First-principles data

We ran transition-state theory on optB88-vdW//r²SCAN+rVV10 on the reaction O-H* + Ru(dmbd)(CO)3 → O-Ru(CO)3(dmbd·H)* (Ru(dmbd)(CO)3 = tricarbonyl(2,3-dimethylbutadiene)ruthenium) at a full inhibitor layer of acetic acid (bound by AcOH + OH* → C2H3O2* + H2O; 3.4 per nm²), less one molecule per cell, on OH-terminated amorphous SiO2 (4.1 OH nm⁻²) (10 Pa gas pressure, 1.45 nm² cell) (remark: not checked against measurements; one patch of a glass that a learned potential made; the slab has a lower form; with estimated vibrations) and found that its Arrhenius activation energy of the reaction from the adsorbed state (250 °C) is 1.23 eV, its log10 of the rate constant of the reaction from the adsorbed state in s⁻¹ (250 °C) is 0.9, its log10 of the reverse rate constant in s⁻¹ (250 °C) is 2.9 and its log10 of the forward rate per site in s⁻¹, ignoring the reverse reaction (250 °C) is -5.2.

We ran transition-state theory on rev-vdW-DF2//r²SCAN+rVV10 on the reaction [C3H4F3S]* + MoCl5 → Cl* + [C3H4F3S]MoCl4 at a full inhibitor layer of CF3C2H4SH (bound by CF3C2H4SH + NH2* → C3H4SF3* + NH3; 3.4 per nm²) on a-Si3N4 slab terminated by NH2 (4.3 nm⁻²) and NH (4.3 nm⁻²) (10 Pa gas pressure, 1.16 nm² cell) (remark: not checked against measurements; an unconfirmed saddle; its edge-sharing tetrahedra may be unusually reactive; one patch of a glass that a learned potential made; the slab has a lower form; with estimated vibrations) and found that its Arrhenius activation energy of the reaction from the adsorbed state (400 °C) is 1.29 eV, its log10 of the rate constant of the reaction from the adsorbed state in s⁻¹ (400 °C) is 1.0, its log10 of the reverse rate constant in s⁻¹ (400 °C) is -0.8 and its log10 of the reaction probability per collision (400 °C) is -12.7.

When the reaction [C6H5S]* + Hf(NMe2)4 → NMe2* + [C6H5S]Hf(NMe2)3 (Hf(NMe2)4 = tetrakis(dimethylamido)hafnium) at a full inhibitor layer of benzenethiol (bound by PhSH → C6H5S* + ½ H2; 5.4 per nm²), less one molecule per cell, on bare Cu(111) (1.48 nm² cell, gas at 10 Pa) is calculated with transition-state theory on optB88-vdW//r²SCAN+rVV10 (remark: not checked against measurements; a higher saddle may lie on the way; an inhibitor lifts off the surface, over an unknown barrier; from a constrained structure, not a true saddle; with estimated vibrations), the Arrhenius activation energy of the reaction from the adsorbed state (250 °C) is 2.01 eV, the log10 of the rate constant of the reaction from the adsorbed state in s⁻¹ (250 °C) is -9.5, the log10 of the reverse rate constant in s⁻¹ (250 °C) is 5.9 and the log10 of the reaction probability per collision (250 °C) is -21.6.

We ran transition-state theory on rev-vdW-DF2//r²SCAN+rVV10 on the reaction MoCl5 → MoCl4* + Cl* on clean Rh(111) (10 Pa gas pressure, 0.99 nm² cell) (remark: this method missed its lab check on sticking probabilities; its electronic state is in doubt; r2SCAN+rVV10's magnetism here may be an artefact) and found that its Arrhenius activation energy of the reaction from the adsorbed state (250 °C) is 0.15 eV, its log10 of the rate constant of the reaction from the adsorbed state in s⁻¹ (250 °C) is 11.3, its log10 of the reverse rate constant in s⁻¹ (250 °C) is 8.7 and its log10 of the forward rate per site in s⁻¹, ignoring the reverse reaction (250 °C) is 4.1.